Cs2K2HfSe4 (space group C222, orthorhombic) by DFT (LDA) (remark: doubtful) -> hole mass (harmonic mean over directions) 3.111 m_e
potassium cyanide (KCN) (space group R3m, rhombohedral) by DFT-PBEsol -> hole mass (harmonic mean over directions) 3.232 m_e
CuBSeS (space group P-4) by DFT-r2SCAN -> hole mass (harmonic mean over directions) 0.618 m_e
C6Al2Cl10N2Se4 (space group P-1, triclinic) by DFT (LDA) (remark: doubtful) -> hole mass (harmonic mean over directions) 2.945 m_e
SrMoS4 (space group I41/amd, tetragonal) by DFT-PBEsol -> hole mass (harmonic mean over directions) 1.879 m_e
C4Cl3CoO4Si (space group R3, rhombohedral), at 4.5 gigapascals by HSE06+D3 (remark: doubtful) -> hole mass (harmonic mean over directions) 6.177 m_e
C4H5BrN2O (space group P-1, triclinic), at 1 gigapascals by rVV10 -> hole mass (harmonic mean over directions) 2.777 m_e
carbon dioxide (CO2) (space group Pbcn, orthorhombic), at 4.5 gigapascals by r2SCAN-L (remark: doubtful) -> hole mass (harmonic mean over directions) 2.445 m_e